First-principles data

Formula & Space group & System & Functional & Remark & low-field Hall coefficient R$_{0}$ for H ∥ a at T = 295 K [×10⁻¹⁰ m³/C] & Ordinary weak-field Hall coefficient at 295 K with the field along the c axis (negative for electron-like carriers) [×10⁻¹⁰ m³/C] & Orientationally averaged weak-field ordinary Hall coefficient at 295 K [×10⁻¹⁰ m³/C] \\
\hline
MoSi2-type CuHf$_{2}$ & I4/mmm, #139 & r²SCAN geometry & HSE06 + Boltzmann transport with a constant mean free path & the same calculation in r2SCAN missed its lab check; a component's sign depends on the scattering that is assumed & 3.20 & 0.929 & 2.44 \\